Simulation summary

amorphous In-Ga-Zn-O (In:Ga:Zn = 1:4:1), O atom (bonded to 2 Ga and 2 Zn; 2.81 Å from the defect) at an O vacancy holding one H (charge +1; as H on metal; the missing O was bonded to 2 Ga and 1 Zn; nearest metals Ga at 1.9 Å, Ga at 1.9 Å, Zn at 2.3 Å, Zn at 3.6 Å and Zn at 3.7 Å)
functional: HSE06 on r2SCAN geometries
remark: such values missed their lab check; a learned potential made the glass
C_Q (e²qQ/h) of ¹⁷O: 2.79 MHz

N2 adsorbed on the (111) surface of iridium precovered with 1.9 hfac per nm², 1.61 nm² cell, hfac: hexafluoroacetylacetonate
functional: optB88-vdW//rev-vdW-DF2
remark: the same calculation in rev-vdW-DF2 missed its lab check on clean surfaces
adsorption energy, with more negative values meaning stronger binding: -0.47 eV